When SnSi5Ge6 (space group Cm) is calculated with PET-OMat-S (machine-learned potential), the K_0 is 66 GPa.
When TiCrCN (space group R3m, #160) is calculated with GGA-PBEsol (remark: not the ground state), the net spin moment is 0.37 μB/atom.
We ran HSE06@PBE on a (1 1 0)-oriented SiSe2 surface (space group I-42d, #122) (6.3 Å film) and found that its CBM depth below vacuum is 4.02 eV.
We ran GGA-PBE on neutral V_{O} in rutile-type RhO2 (24-atom cell, O-rich) and found that its E_form is 2.69 eV.